MgAlGeN3 (space group Cc) | r²SCAN | shear modulus 105 GPa | Young's modulus 263 GPa
GaHf2As3 (space group P-4m2, #115) | r²SCAN+rVV10 | shear modulus 69 GPa | Young's modulus 175 GPa
lithium metathioborate (LiBS2) (space group Pna2_1, #33) | r²SCAN | shear modulus 42 GPa | Young's modulus 105 GPa
Ca3NaGeSe3 (space group P-42m, #111) | r²SCAN | shear modulus 23 GPa | Young's modulus 58 GPa
SiOS3 (space group P1, #1) | r²SCAN+rVV10 | shear modulus 6 GPa | Young's modulus 15 GPa
Cu3ReAs2Se2 (space group Cmm2, #35) | r²SCAN | shear modulus 27 GPa | Young's modulus 68 GPa
W2TaTi2C5 (space group P6_3/mmc, #194) | r²SCAN | shear modulus 226 GPa | Young's modulus 550 GPa
KCuO2 (space group Cmcm) | r²SCAN+U | shear modulus 19 GPa | Young's modulus 49 GPa
In2IrLi (space group Fm-3m, #225) | r²SCAN+rVV10 | shear modulus 45 GPa | Young's modulus 120 GPa
LaNiIn (space group P-62m) | r²SCAN | shear modulus 26 GPa | Young's modulus 69 GPa
Sn2OF2 (space group C2/m, #12) | r²SCAN+rVV10 | shear modulus 16 GPa | Young's modulus 39 GPa
ZrLu2CaSeS5 (space group Cm, #8) | r²SCAN | shear modulus 30 GPa | Young's modulus 74 GPa
Li3BiZn2O6 (space group C2/m) | r²SCAN+rVV10 | shear modulus 60 GPa | Young's modulus 152 GPa
Nb5S8F2 (space group R3m) | r²SCAN+rVV10 | shear modulus 23 GPa | Young's modulus 58 GPa
CuBiLiSbS4 (space group Pmn2_1, #31) | r²SCAN+D4 | shear modulus 23 GPa | Young's modulus 59 GPa
AgLuSe2 (space group Pnma, #62) | r²SCAN | shear modulus 26 GPa | Young's modulus 68 GPa
Zn5InTe6 (space group R3m) | r²SCAN | shear modulus 22 GPa | Young's modulus 58 GPa
IrZr2BaTe6 (space group C2/m, #12) | r²SCAN | shear modulus 14 GPa | Young's modulus 37 GPa
ordered Ga0.5Al0.5BO3 (space group R-3, #148) | r²SCAN+rVV10 | shear modulus 137 GPa | Young's modulus 341 GPa
Mg2Hg8SeS9 (space group P-4) | r²SCAN+rVV10 | shear modulus 14 GPa | Young's modulus 40 GPa
Ti4LaBaAs4O2 (space group P4/mmm, #123) | r²SCAN | shear modulus 40 GPa | Young's modulus 105 GPa
elemental rhodium (Rh) | r²SCAN | shear modulus 163 GPa | Young's modulus 411 GPa [experiment: shear modulus = 147 GPa (fcc, 298 K, annealed), Young's modulus = 380 GPa (fcc)]
Zr5Te4 (space group I4/m, #87) | r²SCAN | shear modulus 35 GPa | Young's modulus 90 GPa
Dy2Pt2O7 (space group Fd-3m) | r²SCAN | shear modulus 104 GPa | Young's modulus 270 GPa
NaCu3S2 (space group I-42d) | r²SCAN+rVV10 | shear modulus 15 GPa | Young's modulus 41 GPa
Zr3LiC2O2 (space group R-3m, #166) | r²SCAN | shear modulus 95 GPa | Young's modulus 237 GPa
CuCo3 (space group R-3m, #166) | r²SCAN | shear modulus 90 GPa | Young's modulus 234 GPa
Mn13As12O38H14 (space group P-1, #2) | r²SCAN+U+rVV10 | shear modulus 10 GPa | Young's modulus 26 GPa
AlMg2Sr2LiN4 (space group P2_1/c, #14) | r²SCAN | shear modulus 71 GPa | Young's modulus 172 GPa
Pb3Ge2O10 (space group C2/m, #12) | r²SCAN | shear modulus 76 GPa | Young's modulus 199 GPa
CrBi30GdSe40S8 (space group P1, #1) | r²SCAN+rVV10 | shear modulus 17 GPa | Young's modulus 43 GPa
C49 zirconium disilicide | r²SCAN | shear modulus 101 GPa | Young's modulus 241 GPa [experiment: Young's modulus = 259.97 GPa]